Simulation summary

When interstitial O in amorphous In-Ga oxide (In:Ga = 1:5) (at a site where it rests at charge 0 as a peroxide ion, with O bonded to Ga at 2.00 Å, Ga at 2.02 Å, and O bonded to Ga at 1.86 Å, In at 2.52 Å) is calculated with HISS (remark: a learned potential made the glass; not checked against measurements, and a related check on crystals missed; a single hole may be bound too weakly; one site in one model), the effective electron correlation energy (U) is -1.52 eV. When substitutional N at the O site in a-InGaZnO with In:Ga:Zn = 1:4:1 (at an O site originally bonded to Ga at 1.82 Å, Ga at 1.83 Å, Zn at 2.02 Å) is calculated with r2SCAN (remark: a learned potential made the glass; not checked against measurements, and a related check on crystals missed; a single hole may be bound too weakly; one site in one model; includes a lasting rearrangement of the glass; in a larger cell the conduction band may take its electrons), the effective electron correlation energy (U) is 1.01 eV. When a +2 charged peroxide defect (self-trapped holes) in amorphous indium gallium zinc oxide (In:Ga:Zn = 3:1:1) (on atoms within a few Å of an O site at the top of the valence band, originally bonded to Zn at 1.98 Å, Ga at 2.01 Å, In at 2.14 Å, In at 2.27 Å) is calculated with HSE06 (relaxed in HSE06) (remark: a learned potential made the glass; not checked against measurements, and a related check on crystals missed; one site in one model), the effective electron correlation energy (U) is -0.72 eV. When the nitrogen-on-oxygen substitutional defect in InGaZnO4 (amorphous) (at an O site originally bonded to In at 2.05 Å, In at 2.06 Å, In at 2.12 Å) is calculated with r2SCAN (remark: a learned potential made the glass; not checked against measurements, and a related check on crystals missed; a single hole may be bound too weakly; one site in one model; includes a lasting rearrangement of the glass), the effective electron correlation energy (U) is 0.81 eV. We ran HSE06 (relaxed in HSE06) on substitutional N at the O site in a-InGaZnO with In:Ga:Zn = 3:2:1 (at an O site originally bonded to Ga at 1.98 Å, Ga at 2.11 Å, In at 2.12 Å, In at 2.19 Å) (remark: a learned potential made the glass; not checked against measurements, and a related check on crystals missed; one site in one model) and found that its effective electron correlation energy (U) is 0.06 eV. When interstitial-type O defect near the boundary of non-crystalline SiO2 on non-crystalline InGaZnO4 (6.2 Å into the amorphous InGaZnO4 from interface 2, bonded to 1 In + 1 O + 1 Zn at charge +2, bonded to 2 Ga + 1 In + 1 Zn at charge -2) is calculated with HSE06 (remark: one site in one model; includes a wider rearrangement of the stack; the defect moves or rebonds away from this site; not converged with the cell's size; its depth differs with its charge; this method missed its lab check), the effective correlation energy U_eff at charge state -1 is -0.99 eV. When interstitial-type O defect near the boundary of non-crystalline Al2O3 on non-crystalline InGaZnO4 (0.5 Å into the amorphous InGaZnO4 from interface 1, bonded to 1 O at charge +2, bonded to 2 Ga + 1 Zn at charge -2) is calculated with HISS (remark: one site in one model; includes a wider rearrangement of the stack; the defect moves or rebonds away from this site; not converged with the cell's size; the same calculation in HSE06 missed its lab check), the effective correlation energy U_eff at charge state -1 is -0.90 eV. When oxygen interstitial (O_i) in a-In-Ga-Zn-O with In:Ga:Zn = 10:1:1 (at a site where it rests at charge 0 as a peroxide ion, with O bonded to In at 2.13 Å, In at 2.20 Å, and O bonded to In at 2.14 Å, In at 2.29 Å, In at 2.47 Å) is calculated with DD-PBE0 (remark: a learned potential made the glass; not checked against measurements, and a related check on crystals missed; a single hole may be bound too weakly; one site in one model), the effective electron correlation energy (U) is -0.11 eV. We ran HISS on O at an interstitial site in amorphous In-Zn oxide (In:Zn = 1:3 at. ratio) (at a site where it rests at charge 0 as a peroxide ion, with O bonded to Zn at 1.95 Å, In at 2.21 Å, and O bonded to Zn at 1.95 Å, Zn at 2.06 Å) (remark: a learned potential made the glass; not checked against measurements, and a related check on crystals missed; a single hole may be bound too weakly; one site in one model; includes a lasting rearrangement of the glass) and found that its effective electron correlation energy (U) is -1.88 eV. When oxygen interstitial (O_i) in a-In-Ga-Zn-O with In:Ga:Zn = 2:1:3 (at a site where it rests at charge 0 as a peroxide ion, with O bonded to Zn at 2.01 Å, Zn at 2.01 Å, Zn at 2.05 Å, and O bonded to Zn at 1.92 Å, In at 2.20 Å) is calculated with HISS (remark: a learned potential made the glass; not checked against measurements, and a related check on crystals missed; a single hole may be bound too weakly; one site in one model), the effective electron correlation energy (U) is -0.98 eV. We ran HISS on the O2 interstitial in amorphous Ga-Zn oxide with a cation ratio of Ga:Zn = 1:1 (at a site beside a void where it rests at charge 0 as a triplet O2 molecule, with O bonded to no metal, and O bonded to no metal) (remark: a learned potential made the glass; not checked against measurements, and a related check on crystals missed; one site in one model) and found that its effective electron correlation energy (U) is -0.04 eV. We ran r2SCAN on the nitrogen-on-oxygen substitutional defect in In2O3 (amorphous) (at an O site originally bonded to In at 2.15 Å, In at 2.17 Å, In at 2.20 Å, In at 2.33 Å) (remark: a learned potential made the glass; not checked against measurements, and a related check on crystals missed; a single hole may be bound too weakly; one site in one model) and found that its effective electron correlation energy (U) is 0.41 eV. When an interstitial O2 molecule in amorphous In-Ga-Zn oxide (In:Ga:Zn = 2:3:1) (at a site beside a void where it rests at charge 0 as a triplet O2 molecule, with O bonded to no metal, and O bonded to Zn at 2.21 Å) is calculated with HISS (remark: a learned potential made the glass; not checked against measurements, and a related check on crystals missed; one site in one model), the effective electron correlation energy (U) is 0.73 eV. When the O2 interstitial in amorphous In-Ga oxide with a cation ratio of In:Ga = 3:1 (at a site beside a void where it rests at charge 0 as a triplet O2 molecule, with O bonded to no metal, and O bonded to no metal) is calculated with HISS (remark: a learned potential made the glass; not checked against measurements, and a related check on crystals missed; one site in one model), the effective electron correlation energy (U) is 0.08 eV. We ran r2SCAN on V_Si near the SiO2/Si0.75Ge0.25(110) interface (Si0.75Ge0.25 pseudomorphic to Si) (4.5 Å into the Si0.75Ge0.25 from interface 2, at a site bonded to 1 Ge + 3 Si) (remark: one site in one model; a nearby site is lower; a lower state of another sort isn't counted; the same calculation in HSE06 missed its lab check) and found that its effective correlation energy U_eff at charge state -2 is 0.41 eV. We ran r2SCAN on interstitial H near the interface of amorphous ZrO2 on amorphous Al2O3 (0.6 Å into the amorphous Al2O3 from interface 1, bonded to 1 O at charge +1, bonded to 2 Zr at charge -1) (remark: one site in one model; the same calculation in HSE06 missed its lab check) and found that its effective correlation energy U_eff at charge state 0 is -2.98 eV.